{"compound": "Nb2Rh3Zn", "space_group": "P4/mmm", "system": "neutral Nb vacancy, 24-atom cell", "method": "r2SCAN", "mean outward shift of the defect site's first shell of neighbours [Å]": -0.096, "largest shift of a host atom [Å]": 0.257}
{"compound": "Ba₄Au₃", "space_group": "P-1", "method": "PET-MAD-S 1.6 (machine-learned potential)", "volume [Å³ per atom]": 41.8}
{"compound": "La₄N₂O", "space_group": "R-3m", "method": "PBEsol", "lowest optical phonon at the zone centre (negative if imaginary) [cm⁻¹]": 45.48}
{"compound": "CdFe₂O₄", "space_group": "I4₁/amd", "method": "MS1", "largest spin moment on one atom [μB]": 4.095}
{"compound": "SrLaAgIn", "system": "(110)-oriented film, thickness ~8 Å, Al replacing the outermost In atoms", "method": "HISS+SOC", "work function [eV]": 3.10}
{"compound": "Ca₃Pd₂Sn₃(010) surface", "space_group": "C2/m", "system": "6.9 Å slab", "method": "HSE06", "density of states within about 0.2 eV of the Fermi level [states/eV per atom]": 0.432}
{"compound": "Y₆PAs₅", "space_group": "C2/m", "system": "neutral missing arsenic atom (site 2 of 3), supercell of 36 atoms", "method": "PBEsol", "density of states within about 0.4 eV of the Fermi level [states/eV per atom]": 0.221}
{"compound": "FePt6Cu", "space_group": "P4/mmm", "system": "Zn substituting for Cu, 1 in 4", "method": "PBEsol", "lattice constant a [Å]": 3.859, "lattice constant c [Å]": 7.673, "mean distance from the doped site to its 12 nearest neighbours [Å]": 2.736, "change in volume per atom [%]": 0.328}
{"compound": "Sc2SSe2", "space_group": "Immm", "method": "LDA", "computed widest gap near the Fermi level [eV]": 0.288, "computed gap between filled and empty levels [eV]": 0.288}
{"compound": "RuNiCuAl₂", "space_group": "I4mm", "method": "PBEsol", "density of states within about 0.2 eV of the Fermi level [states/eV per atom]": 0.443}
{"compound": "NaC", "space_group": "Immm", "system": "substitutional barium on the sodium site, 1 of 16 replaced", "method": "MACE-MPA-0 (machine-learned potential)", "substitution energy [eV]": -0.62}
{"compound": "InGa₃P₃Sb(11-20) surface", "space_group": "P3m1", "system": "6.0 Å slab", "method": "r2SCAN", "ionization energy [eV]": 5.38}
{"compound": "Ga₃Al₄As₇", "space_group": "Imm2", "system": "neutral missing aluminum atom (site 2 of 2), supercell of 28 atoms", "method": "LAK", "remark": "doubtful: the moment doesn't fit the electron count, so bands are partly filled on this k-mesh", "computed widest gap near the Fermi level [eV]": 1.390, "computed gap between filled and empty levels [eV]": 0.000}
{"compound": "tetragonal Pt₃Al", "space_group": "P4/mbm", "system": "substitutional lithium on the aluminum site, 1 of 8 replaced", "method": "r2SCAN+SOC", "remark": "doubtful: it includes the strain energy of another functional's geometry", "substitution energy [eV]": 1.26}
{"compound": "W2STe3", "space_group": "P-3m1", "system": "Nb substituting for W (next to 6 Te), 25% Nb", "method": "r2SCAN+rVV10", "lattice constant a [Å]": 3.460, "lattice constant c [Å]": 27.65, "mean distance from the doped site to its 6 nearest neighbours [Å]": 2.775, "change in volume per atom [%]": 1.242}
{"compound": "Ag₂SnSb", "space_group": "P2₁/m", "system": "neutral silver-on-tin antisite defect, supercell of 32 atoms", "method": "r2SCAN", "density of states within about 0.4 eV of the Fermi level [states/eV per atom]": 0.347}